Computed values

DFT (r2SCAN) gives BaMg₄Si₃ (P4/mmm) a shear elastic modulus of 48 GPa and a Young's modulus E of 111 GPa.

hybrid DFT (HSE06) gives NdMg₂RuO₆ (Pc) (remark: 4f levels left out) a calculated Eg of 2.5 eV.

DFT (r2SCAN) gives a Cu₃Be(102) slab (P4/mmm) a specific surface energy of 1.8 J/m2.

r2SCAN+rVV10 gives SrPb₃S₄ (R-3m) a volume per atom of 27 A^3/atom.